{"compound": "O1-CoO2", "space_group": "P-3m1", "system": "element: Li", "method": "r2SCAN+U", "mean binding energy of Li in the voids [eV per atom]": 4.31, "mean voltage on filling with Li [V]": 4.31, "swelling on filling with Li [%]": 1.3, "Li atoms taken up per formula unit": 1, "energy above rivals once filled with Li [meV per atom]": -58}